Simulation summary

formula & space group & theory & remark & alloy formation enthalpy from the P63mc parent compounds AlN and InN [meV/atom] \\
\hline
AlIn5N6 & No. 157 & HSE06+D3(BJ) & doubtful: it includes the strain energy of another functional's geometry & 16.64 \\
AlInN2 & No. 156 & PBE & doubtful: the cell and its end members may not have kept one structure & 118.5 \\